{"compound": "gas-phase dissociative ionization e⁻ + mmp → CH3OCH2C(O)CH3 + CH3⁺ + 2 e⁻", "system": "parent molecule: 1-methoxy-2-methyl-2-propoxyl radical", "method": "PBE0-D3(BJ)//ωB97X-D3(BJ)", "remark": "not checked against measurements", "thermochemical threshold at 0 K [eV]": 10.32}
{"compound": "head-to-tail 90° (011) domain wall in Pca2_1 HfO2 containing the Y_Hf–V_O defect complex", "system": "a twin that exchanges b and c, by the operation (a,c,b), charge +1, defect at (0.5, 0, 0.5) and (0.25, -0.25, 0.75) of the non-polar parent's cell, 3-fold O site, one defect per 74 Å² of wall", "method": "HSE06 on r2SCAN+rVV10 geometries", "remark": "not checked against measurements; the periodic cell distorts the wall's potential step; uncorrected for its images' field, which can attract the wall", "absolute difference in defect energy between the two domains [eV]": 0.087}
{"compound": "copper (Cu)", "space_group": "Fm-3m, cubic", "system": "self-supporting film (orientation (100), thickness 5.01 nm), 28 atomic layers, 300 K, current along [011], by projection on atomic spheres", "method": "DFT-r2SCAN", "fraction of the ballistic conductance carried by layer 1 from the top [%]": 3.3, "fraction of the ballistic conductance carried by layer 2 from the top [%]": 3.5, "fraction of the ballistic conductance carried by layer 3 from the top [%]": 3.6, "fraction of the ballistic conductance carried by layer 4 from the top [%]": 3.7, "fraction of the ballistic conductance carried by layer 5 from the top [%]": 3.6, "fraction of the ballistic conductance carried by layer 6 from the top [%]": 3.6}
{"compound": "cleavage of hydrogen from surface-bound CHOH, with COH and H both staying adsorbed, on θ-CuAl2(001) terminated by aluminum", "method": "r2SCAN+rVV10//rev-vdW-DF2", "remark": "the same calculation in rev-vdW-DF2 missed its lab check", "energy barrier for the surface reaction from the adsorbed initial state [eV]": 2.00}
{"compound": "beta-silicon nitride", "space_group": "P63/m, hexagonal", "system": "vacancy–C defect pair (V_{N}–C_{Si}), charge 0, spin 1/2, on the N site with 3 Si at a mean 1.73 Å, about Cs symmetry, nucleus: Si with 4 N at 1.72 to 1.76 Å, 2.83 Å from the atom with the most spin, mean of 2 alike", "method": "DFT-HSE06", "integrated spin magnetization in the atom's Voronoi volume [electrons]": 0.017, "site-projected net spin of s character (PAW sphere) [electrons]": 0.004, "l = 1 component of the spin population in the atom's PAW sphere [electrons]": 0.005, "d contribution to the site's PAW-sphere spin magnetisation [electrons]": 0.004}
{"compound": "oxygen vacancy (V_O) in a-In2O3", "system": "180-atom sample no. 1", "method": "HISS", "remark": "a learned potential made the glass; not checked against measurements; corrected for the glass's own relaxation; a lower path may be missing", "long-range diffusion barrier relative to the most stable site, q = +2 [eV]": 1.00}
{"compound": "gaseous VCp", "system": "name: (cyclopentadienyl)vanadium", "method": "B2GP-PLYP-D3(BJ)//ωB97X-D3(BJ)", "remark": "the triplet is spin-contaminated, so the true gap may differ much", "electronic energy difference (triplet minus quintet) [eV]": 0.32}
{"compound": "coherently strained Fe on W(110)", "method": "r2SCAN+rVV10", "remark": "this method missed its lab check on wetting", "incremental formation energy per atom of layer 1 vs. unstrained bulk metal (negative values indicate wetting) [eV]": -0.17, "ΔE_f (ML 2) per atom vs. unstrained bulk metal [eV]": 0.01, "ΔE_f (ML 3) per atom vs. unstrained bulk metal [eV]": 0.18, "Δγ for the first monolayer, bulk-metal reference [J/m²]": -0.38, "E_b(1 ML) = (E_slab + N E_atom − E_ML/slab)/N [eV]": 5.05, "burial energy per atom of the first monolayer, below the substrate's top layer [eV]": 0.72}
{"compound": "amorphous InGaZnO4 (a-InGaZnO4)", "system": "O atom (bonded to 3 In and 1 Zn at 2.02 to 2.27 Å), defect-free, quenched sample 2", "method": "DFT-r2SCAN", "remark": "such values missed their lab check; a learned potential made the glass", "C_Q(¹⁷O) [MHz]": 0.63, "quadrupolar asymmetry parameter η_Q": 0.48}
{"compound": "a-Ga-Zn-O (cation ratio Ga:Zn = 5:1)", "system": "Ga atom (neighbours O at 1.88, 1.89, 1.89 and 1.89 Å; nearest metal Ga at 2.99 Å; 1.97 Å from the defect) at an O vacancy (charge +1; the missing O was bonded to 3 Ga; nearest metals Ga at 1.8 Å, Ga at 2.0 Å, Ga at 2.3 Å, Ga at 3.2 Å and Ga at 3.7 Å)", "method": "HSE06 on r2SCAN geometries", "remark": "not checked against measurements; a learned potential made the glass; this method's Ga and In couplings were 30 to 70% too small in two measured radicals; the isotropic part lacks core polarization; this form is never the stable one in HSE06", "⁶⁹Ga isotropic hyperfine coupling constant [MHz]": 243, "smallest-magnitude principal value of the ⁶⁹Ga hyperfine tensor [MHz]": 230, "gallium-69 principal hyperfine parameter A of intermediate magnitude [MHz]": 232, "largest-magnitude principal component of the gallium-69 hyperfine interaction [MHz]": 267}
{"compound": "SiO2 on the polar planes of SiC (4H polytype)", "system": "C atom (bonded to 4 Si at 1.86 to 1.91 Å; 2.2 Å from the defect's centre; 3.8 Å into the 4H-SiC from the interface at the Si face (0001) of 4H-SiC) at interstitial H (charge -1; 2.5 Å into the 4H-SiC from the interface at the Si face (0001) of 4H-SiC) in a stack", "method": "PBEsol ΔSCF on HSE06 geometries", "remark": "atoms' shifts narrowly missed their lab check; one small model of the interface", "E_B(C 1s, with defect) − E_B(C 1s, same atom without defect) [eV]": -0.68, "initial-state contribution to the C 1s core-level shift relative to the same atom without the defect [eV]": -0.69, "final-state (screening) contribution to the C 1s binding energy shift relative to the same atom in the defect-free structure [eV]": 0.01}
{"compound": "Mo(110) (clean surface)", "system": "reaction Mo(C6H6)2 → C12H11Mo* + H* (by C-H scission) at a full inhibitor layer of aniline (bound by aniline → C6H6N* + ½ H2; 2.6 per nm²), less one molecule per cell,, 1.54 nm² cell, gas at 10 Pa", "method": "transition-state theory on r2SCAN+rVV10", "remark": "not checked against measurements; a structure isn't fully relaxed; with estimated vibrations", "log10(net TOF / s⁻¹) at 150 °C, without competing reactions": 4.2, "log10(net TOF / s⁻¹) at 250 °C, without competing reactions": 4.2, "log10(net TOF / s⁻¹) at 350 °C, without competing reactions": 4.1}